Task: estimate the r2SCAN+rVV10 result for a surface Pt atom (bonded to 9 Pt, and to C of the adsorbate; 0.1 Å above the adsorbate-free surface's top heavy atom; one of 2 alike) beside the adsorbed product of the step Ni(CO)4 → Ni(CO)3* + CO* on clean Pt(111) surface (adsorbed at an areal density of 0.94/nm²) (remark: the program warned about the relaxation's electronic state; the product may have lower forms).
Answer: shortest Pt-Pt bond distance 2.69 Å, maximum Pt–Pt bond length 2.87 Å and surface–adsorbate Pt–C bond length 2.08 Å